Calculated properties

r2SCAN meta-GGA predicts that LaCu4In (F-43m) has an energy offset between the first and second valence bands of 1.46 eV. r2SCAN+rVV10 predicts that rhombohedral Tl₂Ti(BO₃)₂ (R3̄m, no. 166) has an energy offset between the first and second valence bands of 0.36 eV. r2SCAN+rVV10 predicts that NaTlCaCl4 (Imma) has an energy offset between the first and second valence bands of 0.00 eV. r2SCAN meta-GGA gives orthorhombic MgSiO₃ (Pbca, no. 61) an energy offset between the first and second valence bands of 0.00 eV. r2SCAN+rVV10 gives C6H14O9 (C2/c) an energy offset between the first and second valence bands of 0.00 eV. r2SCAN meta-GGA predicts that monoclinic BaNd₂Mo₄O₁₆ (C2/c, no. 15) has an energy offset between the first and second valence bands of 0.00 eV. r2SCAN+rVV10 predicts that monoclinic Cs₂RbBiCl₆ (P2₁/c, no. 14) has an energy offset between the first and second valence bands of 0.00 eV. r2SCAN meta-GGA predicts that monoclinic KCu₂Sc₃Se₆ (C2/m, no. 12) has an energy offset between the first and second valence bands of 0.24 eV.